amorphous Ga-Zn oxide (Ga:Zn = 5:1), Ga atom (bonded to 4 O; 3.05 Å from the defect) at interstitial H (charge -1; as a hydroxyl; nearest metals Zn at 2.5 Å, Ga at 2.5 Å, Zn at 2.6 Å, Ga at 2.8 Å and Ga at 3.0 Å) | DFT-r2SCAN (remark: such values missed their lab check; a learned potential made the glass; metals trap two of the electrons) | ⁷¹Ga QCC (C_Q) -19.0 MHz | quadrupolar asymmetry 0.66
a-InGaZnO (In:Ga:Zn = 1:4:1), Ga atom (bonded to 4 O; 3.53 Å from the defect) at interstitial H (charge +1; as a hydroxyl; nearest metals Ga at 2.4 Å, In at 2.8 Å, Ga at 2.8 Å, Ga at 3.0 Å and In at 3.1 Å) | DFT-r2SCAN (remark: such values missed their lab check; a learned potential made the glass) | ⁷¹Ga QCC (C_Q) 15.8 MHz | quadrupolar asymmetry 0.52
gallium zinc oxide (amorphous, 2 Ga per 1 Zn), Ga atom (bonded to 4 O; 3.14 Å from the defect) at interstitial H (charge +1; as a hydroxyl; nearest metals Ga at 2.3 Å, Ga at 2.6 Å, Ga at 2.7 Å, Ga at 3.1 Å and Ga at 3.3 Å) | HSE06 on r2SCAN geometries (remark: such values missed their lab check; a learned potential made the glass; includes a lasting rearrangement of the glass) | ⁷¹Ga QCC (C_Q) 17.5 MHz
glassy Ga2O3, Ga atom (bonded to 5 O at 1.84 to 2.23 Å), quenched sample no. 8, free of defects | HSE06 on r2SCAN geometries (remark: such values missed their lab check; a learned potential made the glass) | ⁷¹Ga QCC (C_Q) 16.5 MHz